DFT results

wurtzite GaN (space group P63mc), Al on Ga's site next to F on N's site, charge +1, spin 1/2, about Cs symmetry, nucleus: N with 4 Ga at 1.91 to 1.97 Å, 3.75 Å from the atom with the most spin, mean of 2 alike by PBEsol on HSE06 geometries (remark: this charge is never the stable one) → isotropic ¹⁴N hyperfine coupling a 11.4 MHz, axial ¹⁴N hyperfine coupling b (A∥ = a + 2b) 1.09 MHz, quadrupole coupling eQVzz/h of ¹⁴N 0.47 MHz, net spin on the atom (in its Voronoi cell) 0.027 electrons